Q: What does SOGGA give for Co3Pd2 (space group P-6m2) (remark: doubtful: it includes the strain energy of another functional's geometry)?
A: The formation energy is 0.09 eV per atom.

Task: estimate the DFT-LDA result for Ti3Nb3Rh4Cu4Al2 (space group Fmm2) (remark: doubtful: it includes the strain energy of another functional's geometry).
Answer: formation energy -0.30 eV per atom

Q: What does r2SCAN meta-GGA give for YHfPt4Ga2 (space group P-6m2)?
A: The formation energy is -1.10 eV per atom.

Q: What does mBEEF give for Ca3PBr3 (space group Pm-3m)?
A: The formation energy is -2.05 eV per atom.

Q: What does MACE-MPA-0 (machine-learned potential) give for HfPdCu (space group P4/mmm)?
A: The formation energy is -0.53 eV per atom.

Q: What does revTPSS give for SiO2 (space group P6222) (remark: doubtful: it includes the strain energy of another functional's geometry)?
A: The formation energy is -2.81 eV per atom.
As measured, SiO2 (phase not stated) has a formation enthalpy of -910.9 kJ/mol (298 K).

Task: estimate the TM result for MgCoGa2 (space group P2_1/c) (remark: doubtful: it includes the strain energy of another functional's geometry).
Answer: formation energy -0.31 eV per atom

Task: estimate the MS-B86bl result for CrIr2Rh (space group Ama2) (remark: doubtful: it includes the strain energy of another functional's geometry).
Answer: formation energy -0.18 eV per atom

Q: What does MACE-MPA-0 (machine-learned potential) give for Co2Pt3Cu7 (space group Cmmm)?
A: The formation energy is -0.03 eV per atom.

Q: What does r²SCAN+D3(BJ)+SOC give for BaZn2Al5 (space group Immm) (remark: doubtful: it includes the strain energy of another functional's geometry)?
A: The formation energy is -0.16 eV per atom.

Q: What does DFT-LDA give for Y2GeAs (space group Cmcm) (remark: doubtful: it includes the strain energy of another functional's geometry)?
A: The formation energy is -1.28 eV per atom.

Task: estimate the HSE06 hybrid DFT result for Na2CdSiS4 (space group I-42m).
Answer: formation energy -0.97 eV per atom

Task: estimate the r²SCAN+rVV10 result for K6AsBi (space group P-6m2) (remark: doubtful: it includes the strain energy of another functional's geometry).
Answer: formation energy -0.47 eV per atom

Q: What does PBEsol+D3 give for Cu2Sn3Pb (space group Pn-3m) (remark: doubtful: it includes the strain energy of another functional's geometry)?
A: The formation energy is 0.08 eV per atom.

Q: What does r²SCAN-L give for IrAl3 (space group P6_3/mmc)?
A: The formation energy is -0.69 eV per atom.

Task: estimate the rev-vdW-DF2 result for TiSn2TaSe3S5 (space group Pm).
Answer: formation energy -0.77 eV per atom

Task: estimate the DFT-LDA result for Cs2CaCl2I2 (space group I4/mmm) (remark: doubtful: it includes the strain energy of another functional's geometry).
Answer: formation energy -2.18 eV per atom

Task: estimate the DFT (PBEsol) result for CaLa5 (space group P4/mmm).
Answer: formation energy 0.02 eV per atom

Q: What does SevenNet-0 (machine-learned potential) give for TiTaNbMo6 (space group P312)?
A: The formation energy is -0.22 eV per atom.

Q: What does r2SCAN meta-GGA give for K3Na3Cd3SnPb2S12 (space group C2)?
A: The formation energy is -0.90 eV per atom.

Task: estimate the r2SCAN meta-GGA result for Ba2Sr4Bi3O2 (space group I4/mmm).
Answer: formation energy -1.77 eV per atom

Task: estimate the DFT (PBEsol) result for Rb2PdSSe (space group Cmc21).
Answer: formation energy -0.89 eV per atom

Task: estimate the MACE-MPA-0 (machine-learned potential) result for Hf5TaW2C8 (space group P2/m).
Answer: formation energy -0.73 eV per atom

Task: estimate the PET-MAD-S 1.6 (machine-learned potential) result for La2Y3ScTe6 (space group C2/m).
Answer: formation energy -1.60 eV per atom

Task: estimate the optB86b-vdW result for a nanosheet of Cu2MoSe4 (space group I-42m) (1L) (remark: doubtful: it includes the strain energy of another functional's geometry).
Answer: formation energy -0.20 eV per atom

Task: estimate the DFT (PBEsol) result for Y5InTe4 (space group I4/m).
Answer: formation energy -1.23 eV per atom

Q: What does SOGGA give for Hf3ZrNb2V2N8 (space group P1)?
A: The formation energy is -1.60 eV per atom.

Q: What does rVV10 give for Li2SeI6 (space group R-3)?
A: The formation energy is -0.89 eV per atom.

Q: What does DFT (PBEsol) give for V5Se3S (space group Cm)?
A: The formation energy is -0.80 eV per atom.

Task: estimate the WC result for In6Ga2Bi (space group C2/m) (remark: doubtful: it includes the strain energy of another functional's geometry).
Answer: formation energy 0.03 eV per atom

Q: What does r²SCAN+rVV10 give for Hf2Ni4ZnAl (space group P-3m1)?
A: The formation energy is -0.54 eV per atom.

Q: What does DFT-LDA give for Li2PbGeS3Se (space group Cm) (remark: doubtful: it includes the strain energy of another functional's geometry)?
A: The formation energy is -0.87 eV per atom.